{"formula": "clean (100) surface of silicon with p(2×2) ordering of buckled dimers", "case": "Al atom (in C2H6Al; bonded to 2 C, and to 2 Si of the surface) of reacted AlMe3 (split into C2H6Al (on Si) and CH3 (on Si)), adsorption density 0.85 nm⁻²", "xc": "HSE06 ΔSCF on r2SCAN+rVV10 geometries", "remark": "its lab check passed, but had no case like this; its calibration, in a metal, may not carry over; other products may be lower", "Al 2p3/2 XPS binding energy referred to the vacuum level of the surface before adsorption and calibrated to a single measured peak [eV]": 77.23}
{"formula": "F-terminated amorphous Al2O3 (7.2 F nm⁻²)", "case": "surface Al atom (bonded to 4 O and F; 6.3 Å below the adsorbate-free surface's top heavy atom) beside reacted AlMe3 (split into C2H6Al (on F) and CH3 (on Al)), adsorption density 0.90 nm⁻²", "xc": "HSE06 ΔSCF on r2SCAN+rVV10 geometries", "remark": "its lab check passed, but had no case like this; one small patch, and a learned potential made the glass; the surface is metastable, as it has a lower form; its calibration, in a metal, may not carry over; other products may be lower", "Al 2p3/2 XPS binding energy referred to the vacuum level of the surface before adsorption and calibrated to a single measured peak [eV]": 80.75}
{"formula": "clean NiAl(110) slab", "case": "surface Al atom (bonded to 6 Ni and 2 Al, and to N of the adsorbate; 0.2 Å above the adsorbate-free surface's top heavy atom) beside intact adsorbed NH3, adsorption density 1.08 nm⁻²", "xc": "RPBE ΔSCF on r2SCAN+rVV10 geometries", "remark": "its lab check passed, but had no case like this; its calibration, in a metal, may not carry over", "E_B(Al 2p3/2) (E_F = 0, calibrated to one experimental line) [eV]": 72.84}
{"formula": "pristine aluminum (111) substrate", "case": "surface Al atom (bonded to 9 Al, and to O of the adsorbate; 0.3 Å above the adsorbate-free surface's top heavy atom) beside intact adsorbed EtOH, adsorption density 0.91 nm⁻²", "xc": "RPBE ΔSCF on r2SCAN+rVV10 geometries", "remark": "its lab check passed, but had no case like this", "E_B(Al 2p3/2) (E_F = 0, calibrated to one experimental line) [eV]": 73.21, "binding energy offset of the aluminum 2p3/2 photoemission peak from the substrate's own peak [eV]": 0.57}
{"formula": "bare AlN(10-10)", "case": "surface Al atom (bonded to 3 N, and to N of the adsorbate; 0.1 Å above the adsorbate-free surface's top heavy atom) beside intact adsorbed SiMe3(NMe2), coverage 1.08 per nm²", "xc": "r2SCAN ΔSCF on r2SCAN+rVV10 geometries", "remark": "its lab check passed, but had no case like this; its calibration, in a metal, may not carry over; at best metastable, as a reacted form is lower", "Al 2p3/2 XPS binding energy referred to the vacuum level of the surface before adsorption and calibrated to a single measured peak [eV]": 77.94}
{"formula": "clean RuAl(110) slab", "case": "surface Al atom (bonded to 6 Ru and 2 Al, and to F of the adsorbate; 0.2 Å above the adsorbate-free surface's top heavy atom; one of 2 alike) beside intact adsorbed TiF4, adsorption density 1.00 nm⁻²", "xc": "r2SCAN ΔSCF on r2SCAN+rVV10 geometries", "remark": "its lab check passed, but had no case like this; its calibration, in a metal, may not carry over", "E_B(Al 2p3/2) (E_F = 0, calibrated to one experimental line) [eV]": 72.36}
{"formula": "α-cristobalite SiO2(101) surface with 4.9 single silanol groups per nm²", "case": "Al atom (bonded to C and 2 Cl, and to O of the surface) of intact adsorbed AlMeCl2, adsorption density 0.61 nm⁻²", "xc": "r2SCAN ΔSCF on r2SCAN+rVV10 geometries", "remark": "its lab check passed, but had no case like this; its calibration, in a metal, may not carry over", "Al 2p3/2 XPS binding energy referred to the vacuum level of the surface before adsorption and calibrated to a single measured peak [eV]": 80.23}
{"formula": "pristine ruthenium (0001) substrate", "case": "Al atom (in CH3Al; bonded to C, and to 3 Ru of the surface) of reacted AlHMe2 (split into CH4Al (on Ru) and CH3 (on Ru)), adsorption density 0.99 nm⁻²", "xc": "RPBE ΔSCF on r2SCAN+rVV10 geometries", "remark": "its lab check passed, but had no case like this; its calibration, in a metal, may not carry over; other products may be lower", "E_B(Al 2p3/2) (E_F = 0, calibrated to one experimental line) [eV]": 72.27}
{"formula": "amorphous Si3N4 surface with 4.3 NH2 and 4.3 NH groups per nm²", "case": "Al atom (bonded to 3 C, and to N of the surface) of intact adsorbed AlEt3, adsorption density 0.86 nm⁻²", "xc": "r2SCAN ΔSCF on r2SCAN+rVV10 geometries", "remark": "its lab check passed, but had no case like this; one small patch, and a learned potential made the glass; the surface is metastable, as it has a lower form; its calibration, in a metal, may not carry over", "Al 2p3/2 XPS binding energy referred to the vacuum level of the surface before adsorption and calibrated to a single measured peak [eV]": 75.72}
{"formula": "bare NiSi (010) substrate (Pnma axes, b < a, c)", "case": "Al atom (in AlCl2; bonded to 2 Cl, and to 2 Si of the surface) of reacted AlMeCl2 (split into AlCl2 (on Ni and Si) and CH3 (on Si)), adsorption density 0.89 nm⁻²", "xc": "RPBE ΔSCF on r2SCAN+rVV10 geometries", "remark": "its lab check passed, but had no case like this; the thin slab distorts; the surface is metastable, as it has a lower form; its calibration, in a metal, may not carry over; other products may be lower", "E_B(Al 2p3/2) (E_F = 0, calibrated to one experimental line) [eV]": 73.08}
{"formula": "Mo(110) surface with a 1/2 ML (2×1) oxygen overlayer in threefold sites", "case": "Al atom (bonded to O and 2 C, and to O of the surface) of intact adsorbed AlMe2(OiPr), adsorption density 0.89 nm⁻²", "xc": "PBEsol ΔSCF on r2SCAN+rVV10 geometries", "remark": "its lab check passed, but had no case like this; its calibration, in a metal, may not carry over; at best metastable, as a reacted form is lower", "E_B(Al 2p3/2) (E_F = 0, calibrated to one experimental line) [eV]": 73.09}
{"formula": "pristine C54 TiSi2(001)", "case": "Al atom (bonded to O and 2 C, and to Si and 2 Ti of the surface) of intact adsorbed AlMe2(OiPr), adsorption density 0.64 nm⁻²", "xc": "r2SCAN ΔSCF on r2SCAN+rVV10 geometries", "remark": "its lab check passed, but had no case like this; the thin slab distorts; the surface is metastable, as it has a lower form; its calibration, in a metal, may not carry over; a bond of the surface opens", "E_B(Al 2p3/2) (E_F = 0, calibrated to one experimental line) [eV]": 73.73}